Th2N2Se (space group P-3m1), Sb substituting for Se, 1 in 6
functional: r2SCAN+D4
total magnetization of the cell: 1 Bohr magnetons
highest spin magnetic moment among all atomic sites: 0.472 Bohr magnetons

Al2O3 (space group Pbcn), Zr substituting for Al, 1 in 16
functional: PBEsol
remark: doubtful: the cell isn't fully relaxed
calculated widest gap in the density of states around EF: 5.068 eV
calculated ε(lowest unoccupied) − ε(highest occupied): 0.000 eV
expt.: undoped Al2O3 (α, R-3c): band gap = 8.8 eV (300 K)

Ir1 O6 Po1 Rb1 (space group P312, no. 149)
functional: HSE06
ΔEf: -0.8 eV/atom

In2 Pt1 (space group Fm3̄m, no. 225), Na substitutional on Pt (Na_{Pt}), 1 in 8
functional: LDA
DOS near EF (about ±0.4 eV): 0.414 states/eV per atom